Computed values

isotropic Eliashberg theory in r2SCAN predicts that Mg4Al3 in P6/mmm has an isotropic Eliashberg T_c (r2SCAN, SOC-corrected where applicable) of 1.7 K.
Eliashberg theory (on r2SCAN's linear response, with PBEsol's spin-orbit correction) predicts that the tungsten silicide WSi in P2_13, #198 (spin-orbit: if heavy) has an isotropic Eliashberg T_c (r2SCAN, SOC-corrected where applicable) of 9.2 K, an anisotropic Eliashberg T_c (r2SCAN, with any spin-orbit correction) of 9.1 K, a λ_ep of 1.01, an ω_log of 13.6 meV, a Sommerfeld coefficient γ (r2SCAN, SOC-corrected where applicable) of 5.01 mJ/(mol K²) and a clean-limit λ_L (r2SCAN, SOC-corrected where applicable) of 75 nm.
isotropic Eliashberg theory in r2SCAN gives LaNi2Al3 intermetallic in Cmcm, #63 an isotropic Eliashberg T_c (r2SCAN, SOC-corrected where applicable) of 0.0 K.
isotropic Eliashberg theory in r2SCAN gives the zirconium niobium carbide ZrNbC2 in R-3m, #166 an isotropic Eliashberg T_c (r2SCAN, SOC-corrected where applicable) of 6.6 K.
isotropic Eliashberg theory in r2SCAN gives CO5Sc5 in C2/m, #12 an isotropic Eliashberg T_c (r2SCAN, SOC-corrected where applicable) of 0.0 K.
isotropic Eliashberg theory in r2SCAN predicts that the lanthanum ruthenium aluminum boride LaRu2Al2B in P4/mmm, #123 has an isotropic Eliashberg T_c (r2SCAN, SOC-corrected where applicable) of 0.0 K.
isotropic Eliashberg theory in r2SCAN gives PrAgAl2 intermetallic in R-3m, #166 an isotropic Eliashberg T_c (r2SCAN, SOC-corrected where applicable) of 1.9 K.
isotropic Eliashberg theory in r2SCAN gives the zinc titanium nitride ZnTi3N2 in P6_3/mmc, #194 an isotropic Eliashberg T_c (r2SCAN, SOC-corrected where applicable) of 0.3 K.
isotropic Eliashberg theory in r2SCAN gives the sodium copper sulfide NaCu4S4 in P-3m1, #164 an isotropic Eliashberg T_c (r2SCAN, SOC-corrected where applicable) of 0.0 K.
isotropic Eliashberg theory in r2SCAN predicts that CrB-type GeY has an isotropic Eliashberg T_c (r2SCAN, SOC-corrected where applicable) of 0.0 K.
isotropic Eliashberg theory in r2SCAN gives the sodium barium oxide NaBa2O in Cmme, #67 an isotropic Eliashberg T_c (r2SCAN, SOC-corrected where applicable) of 0.0 K.
isotropic Eliashberg theory in r2SCAN predicts that LaMgAg in P-62m (spin-orbit: if heavy) has an isotropic Eliashberg T_c (r2SCAN, SOC-corrected where applicable) of 2.1 K.
isotropic Eliashberg theory in r2SCAN predicts that the barium niobium oxide Ba4Nb3O10 in I4/mmm, #139 has an isotropic Eliashberg T_c (r2SCAN, SOC-corrected where applicable) of 0.0 K.
isotropic Eliashberg theory in r2SCAN predicts that ZrZnGa2 intermetallic in P4/mmm, #123 has an isotropic Eliashberg T_c (r2SCAN, SOC-corrected where applicable) of 0.0 K.
isotropic Eliashberg theory in r2SCAN gives MoZn3 intermetallic in I4/mmm, #139 (spin-orbit: if heavy) an isotropic Eliashberg T_c (r2SCAN, SOC-corrected where applicable) of 0.5 K.
isotropic Eliashberg theory in r2SCAN predicts that the yttrium magnesium oxide Y3MgO in Pm-3m, #221 has an isotropic Eliashberg T_c (r2SCAN, SOC-corrected where applicable) of 0.0 K.
isotropic Eliashberg theory in r2SCAN predicts that the niobium nickel silicide Nb2NiSi2 in Immm, #71 has an isotropic Eliashberg T_c (r2SCAN, SOC-corrected where applicable) of 0.0 K.
isotropic Eliashberg theory in r2SCAN predicts that CaPdIn4 intermetallic in Cmcm, #63 has an isotropic Eliashberg T_c (r2SCAN, SOC-corrected where applicable) of 0.0 K.
isotropic Eliashberg theory in r2SCAN gives La2Ni2Ag intermetallic in Cmmm, #65 an isotropic Eliashberg T_c (r2SCAN, SOC-corrected where applicable) of 1.5 K.
isotropic Eliashberg theory in r2SCAN predicts that LaRhAl6 intermetallic in P4/mmm, #123 has an isotropic Eliashberg T_c (r2SCAN, SOC-corrected where applicable) of 0.0 K.
isotropic Eliashberg theory in r2SCAN predicts that the nickel indium germanide Ni2InGe in P2_1/m, #11 has an isotropic Eliashberg T_c (r2SCAN, SOC-corrected where applicable) of 0.0 K.
isotropic Eliashberg theory in r2SCAN gives Sc2Ni2Zn intermetallic in Immm, #71 an isotropic Eliashberg T_c (r2SCAN, SOC-corrected where applicable) of 0.0 K.
isotropic Eliashberg theory in r2SCAN gives beta1-PdZn an isotropic Eliashberg T_c (r2SCAN, SOC-corrected where applicable) of 0.0 K.
isotropic Eliashberg theory in r2SCAN gives AlN3Ti4 MAX phase an isotropic Eliashberg T_c (r2SCAN, SOC-corrected where applicable) of 0.0 K.